Computed values

* Sc,H-codoped polar orthorhombic ZrO$_{2}$ (Pca2₁) with Sc on 3.12% of cation sites and H on 1.56% of anion sites, cell and ions relaxed to zero stress, single Zr$_{31}$ScO$_{63}$H SQS cell: HSE06 on r2SCAN+rVV10 geometries (remark: not checked against measurements) calculated E$_{gap}$ (counting any defect levels) 5.46 eV
* Mn diffusion along the Σ9 (111)/(-1-15)[1-10] asymmetric tilt grain boundary in fcc Cu: RPBE (remark: the same calculation in r2SCAN missed its lab check) energy difference between substitutional Mn and the most stable state of Mn there 0.00 eV
* rutile (titania), Mo$_\text{Ti}$, overall spin moment 2 μB when the defect charge is 0, 3 μB when it is -1, metastable arrangement when it is 0: HSE06 + one-dimensional multiphonon theory (remark: the carrier changes its orbital on the way; depends on the cell's size; other routes probably dominate; such values missed their lab check badly, and real capture can be far faster) σ$_{n}$ (direct multiphonon, 300 K, q = 0) 2.3e-17 cm², σ$_{n}$ (direct multiphonon, 150 K, q = 0) 3.6e-17 cm², σ$_{n}$ (direct multiphonon, 450 K, q = 0) 1.7e-17 cm², direct multiphonon electron capture coefficient at 300 K for the defect in charge state 0 2.9e-10 cm³/s, activation energy of the electron capture cross-section near 300 K, charge state 0 -0.02 eV
* AlH$_{2}$Br adsorbed on Al-terminated D023-ZrAl$_{3}$(110): optB88-vdW//rev-vdW-DF2 (remark: the same calculation in rev-vdW-DF2 missed its lab check) E$_{ad}$ (negative = bound) -2.15 eV, formation energy, ΔE$_{form}$, using solid Al, HBr gas and H$_{2}$ gas as references -2.53 eV
* a-In–Ga–Zn–O with cation ratio In:Ga:Zn = 3:2:1, O atom (of a hydroxyl; neighbours Ga at 1.90 Å (which has 5 O), Zn at 1.95 Å (4 O), In at 2.65 Å (6 O); H at 1.002 Å; 1.0 Å from the defect) at interstitial H (charge -1; as a hydroxyl; nearest metals Ga at 2.4 Å, Ga at 2.5 Å, Zn at 2.5 Å, In at 2.7 Å and In at 2.7 Å): r²SCAN (remark: not checked against measurements; a learned potential made the glass; it may ionize in a larger cell; metals trap two of the electrons, and in HSE06 such forms are almost never as stable as charge +1; without the cell's charged background, about 0.2 eV higher per unit of positive charge; with the core hole its sign may differ) initial-state O 1s core-level binding energy shift relative to the O average in the defect-free film 0.20 eV, defect-induced initial-state shift in the O 1s binding energy of the same atom 0.72 eV
* MoSi2 (space group I4/mmm), Cl migration by the interstitial mechanism, on the way Cl takes a site of Si and pushes that atom out, in the slowest direction, along [001]: r2SCAN + harmonic transition-state theory (remark: not checked against measurements; one saddle of the network is mostly a move of host atoms, with an assumed prefactor; most of the impurity would be trapped at vacancies, so a measured diffusivity would be lower) common logarithm of the diffusion constant in m² s⁻¹ at 100 °C -26.6, common logarithm of the diffusion constant in m² s⁻¹ at 400 °C -17.2, common logarithm of the diffusion constant in m² s⁻¹ at 800 °C -13.0, activation energy for diffusion from the Arrhenius slope at 400 °C 1.55 eV, log₁₀ of the diffusivity prefactor in m²/s at 400 °C -5.6
* gas-phase formation of VO(NH$_{2}$NH)Cl$_{2}$ and HCl from VOCl$_{3}$ and N$_{2}$H$_{4}$ by protonolysis: transition-state theory with Eckart tunneling on PBE0-D3(BJ)//ωB97X-D3(BJ) (remark: the same calculation in ωB97M-V missed its lab check on rates; overstated, as the saddle lies below the reactants) log10 k at 100 °C (high-pressure limit, k in cm³ molecule⁻¹ s⁻¹) -12.3, log10 k at 200 °C (high-pressure limit, k in cm³ molecule⁻¹ s⁻¹) -13.0, log10 k at 300 °C (high-pressure limit, k in cm³ molecule⁻¹ s⁻¹) -13.4, log10 k at 400 °C (high-pressure limit, k in cm³ molecule⁻¹ s⁻¹) -13.6
* Al2O3 on As-terminated In0.5Ga0.5As(001), As atom (bonded to 1 Ga at 2.42 Å, 2 Al at 2.45 to 2.63 Å and 1 In at 2.63 Å; 3.7 Å from the defect's centre; 1.0 Å into the In0.5Ga0.5As from the interface) at a regular As-As bond with added F (charge -1; 0.2 Å into the In0.5Ga0.5As from the interface) in a stack: r2SCAN ΔSCF on HSE06 geometries (remark: atoms' shifts narrowly missed their lab check; one small model of the interface; the alloy is an ordered stand-in; the passivant doesn't stay bonded at the defect) As 3d binding energy minus its average over interior sites of the In$_{0.5}$Ga$_{0.5}$As without the defect -0.70 eV
* Ga$_{2}$O$_{3}$ (amorphous), O atom (bonded to 3 Ga; 3.53 Å from the defect) at interstitial H (charge +1; as a hydroxyl; nearest metals Ga at 2.4 Å, Ga at 2.7 Å, Ga at 3.1 Å, Ga at 3.3 Å and Ga at 3.3 Å): HSE06 on r2SCAN geometries (remark: such values missed their lab check; a learned potential made the glass) NQCC C_Q for ¹⁷O 6.55 MHz
* amorphous Ga-Zn oxide (Ga:Zn = 2:1), O atom (bonded to 2 Ga and 1 Zn; to 2 Ga without the defect; 3.97 Å from the defect) at interstitial H (charge +1; as a hydroxyl; nearest metals Ga at 2.3 Å, Zn at 2.6 Å, Zn at 2.6 Å, Ga at 3.1 Å and Zn at 3.1 Å): r²SCAN (remark: not checked against measurements; a learned potential made the glass; without the cell's charged background, about 0.2 eV higher per unit of positive charge; with the core hole its sign may differ) initial-state O 1s core-level binding energy shift relative to the O average in the defect-free film -0.27 eV, defect-induced initial-state shift in the O 1s binding energy of the same atom 0.58 eV
* clean Ge(001)-(2×1) surface, gain peak (mostly the scissor of PH2 bonded to Ge) in the infrared difference spectrum (after less before, reacting groups only, field normal to the surface, 20 cm-1 line width) of the step PH3(g) → PH2* + H* (at the two atoms of one dimer (bare Ge and bare Ge)), simulation cell of 2.6 nm²: r2SCAN+rVV10 (remark: the product may have lower forms) harmonic vibrational frequency 1082 1/cm
* bare TiN(100) surface, B atom (in BH2; bonded to 2 H, and to N and Ti of the surface) of the adsorbed product of the step BH3 → BH2* + H*, adsorbed at a surface density of 0.86 × 10¹⁴ per cm²: RPBE ΔSCF on r2SCAN+rVV10 geometries (remark: its lab check passed, but had no case like this; the product may have lower forms) E$_{B}$(B 1s) (E$_{F}$ = 0, calibrated to one experimental line) 189.23 eV